| compound | space group | method | result |
|---|---|---|---|
| monoclinic Gd2Os7Ta11 | P2/m | r²SCAN | enthalpy of formation -0.26 eV/atom |
| cubic GdPt5 | F-43m | GGA-PBE | largest local moment 6.95 μB; magnetisation μ_0M 0.00 T; magnitude of the spin polarisation of the Fermi-level density of states 0.0 %; magnetic energy difference ΔE = E_other − E_FM (lowest-energy other order) 0.0 meV per magnetic atom |
| rhombohedral In3MnP3Se | R3m | r²SCAN | enthalpy of formation -0.49 eV/atom |
| tetragonal Hg8MnPd | I4mm | r²SCAN | density 12.03 g/cm^3; cohesive energy of the solid 1.18 eV/atom; total density of states (TDOS) at E_F 0.29 per eV per atom |
| TlIrSe2 | R-3m | r²SCAN | calculated energy gap 0.00 eV |
| orthorhombic BLa3N4 | Pnma | r²SCAN | calculated direct band gap 0.68 eV |
| BaRh5 | P6/mmm | r²SCAN | enthalpy of formation 0.04 eV/atom |
| Rb2CrBr2Cl2 | Cmce | r2SCAN+rVV10 fit to orders, mean field | mean-field estimate of the Curie point from J_ij fitted to spin-configuration energies 473 K |